Calculations on a periodic (110) heterostructure of alternating SrTiO3 and CaTiO3 perovskite layers (fully relaxed P-1 cell, repeat of 2 + 2 cation layers) with r2SCAN+rVV10 (remark: not checked against measurements) yield an oxygen character of the valence-band-edge states of 0.96 and a Ti contribution to the conduction band minimum of 0.94. With r2SCAN+rVV10, we obtain for rutile TiO2 with 2 Mg for Ti and 4 Sb for Ti in 12 formula units (lowest arrangement found, stress-free, space group Pmmn) (remark: not checked against measurements) an oxygen character of the valence-band-edge states of 0.99, a Ti contribution to the conduction band minimum of 0.78, an O contribution to the conduction band minimum of 0.12 and a Sb contribution to the conduction band minimum of 0.09.